Simulation summary

Pt₂Ru₂GeSi₃ in Pm, no. 6, +3% biaxial strain parallel to (001) by DFT-r2SCAN → average volume per atom 15.0 Å³/atom
Ba2CaSn3O9 in P-3m1 by DFT-r2SCAN → average volume per atom 13.7 Å³/atom
BAlAs₂ in Pmn2₁, no. 31 by SevenNet-l3i5+D3(BJ) (machine-learned potential) → average volume per atom 17.5 Å³/atom
TaNbC₂ in P6̄m2, no. 187 by revPBE → average volume per atom 13.3 Å³/atom